Computed values

* BaCaAu₂ (space group Pmmn): r2SCAN meta-GGA magnetic moment 0.00 μB per atom
* CaZn(SCN)4 (space group I-4): r2SCAN meta-GGA magnetic moment 0.00 μB per atom
* Co₂NiBeSi₄ (space group R3̄m): r2SCAN meta-GGA magnetic moment 0.00 μB per atom
* AuBrCl₂ (space group C2/m): rev-vdW-DF2 magnetic moment 0.00 μB per atom
* Cs₂PbBi₂ (space group Ibam): r²SCAN+rVV10 magnetic moment 0.00 μB per atom
* K₈Sb₂S₉ (space group P3̄m1): r2SCAN meta-GGA magnetic moment 0.00 μB per atom
* Li₄PdPt₃ (space group P6̄m2): optB86b-vdW magnetic moment 0.00 μB per atom
* orthorhombic BaBr₂: r2SCAN meta-GGA magnetic moment 0.00 μB per atom